First-principles data

| compound | symmetry | system | theory | remark | result |
|---|---|---|---|---|---|
| TiSTe | - | sheet, +1% biaxial strain in its plane | SevenNet-l3i5 (machine-learned potential) | without LO-TO splitting | top zone-centre optical mode 305 1/cm |
| W7Ta | C2/m | - | PBE | - | heat of formation -0.1 eV per atom |
| monoclinic FeNiO2 | C2/m | +1% strain applied along the [010] axis | PBE+U | - | calculated bandgap 1.6 eV |
| rhombohedral ZrMoN2 | R-3m | - | PBE | - | DOS near E_F (about ±0.2 eV) 0.551 states/eV per atom; average band velocity magnitude at E_F 4.730 10⁵ m/s |
| orthorhombic Ga2BAs3 | Imm2 | biaxially strained by -1% in the (010) plane | PBE | - | ΔE vs. the undeformed cell 2.336 meV atom⁻¹; average in-plane stress (tensile positive) -1.786 GPa |
| tetragonal Al2AsSb | P-4m2 | - | PBE | - | lowest Γ-point phonon frequency excluding acoustic modes (imaginary reported as negative) 78.37 1/cm |
| monoclinic In5Ga3Te3Se5 | Cm | -3% strain applied along the [010] axis | LDA | - | mean atomic volume 28 Å³ per atom |
| trigonal CdZn2S3 | P3m1 | -2.4% strain applied along the [1-100] axis | PET-OMat-S (machine-learned potential) | - | mean atomic volume 22 Å³ per atom |
| CaCdAsI | P-6m2 | - | MACE-MPA-0 (machine-learned potential) | - | mean atomic volume 35 Å³ per atom |
| monoclinic RuFeS4 | P2/m | - | PBE | - | CBM effective mass 0.62 m₀ |
| orthorhombic CuScCl4 | Cmmm | at 6 gigapascals | PBEsol | - | mean atomic volume 19 Å³ per atom |
| tetragonal CoAgZn2 | P4/mmm | biaxially strained by -1% in the (001) plane | PBE | without LO-TO splitting | top zone-centre optical mode 229 1/cm |
| HfNb2N3 | I4/mmm | +1% biaxial strain in the (110) plane | PBEsol | - | mean atomic volume 11 Å³ per atom |
| tetragonal Re2ZnAl | P4/mmm | - | PBEsol | - | heat of formation 0.3 eV per atom |
| monoclinic lead diselenite | P21/c | -1% strain applied along the [010] axis | HSE06@PBE | - | calculated bandgap 4.5 eV |
| cesium bismuth bromide perovskite | - | - | PBEsol | - | CBM effective mass 0.36 m₀ |